First-principles data

Within B3LYP-D4/C-PCM, intermediate 2 of Sc-O bond cleavage of ScCl₂(H₂O)-OSc(OH)₂(H₂O), a cluster model of Sc₂O₃, by H₂O₂ in water with the O-O bond of H₂O₂ kept intact (3 further explicit waters, etchant at 1 mol/L, a path on which the metal first binds the new group; at this point: with the bond whole and a new group other than water on the metal) is found to have a Sc-O distance (bond to the leaving group) of 2.121 Å.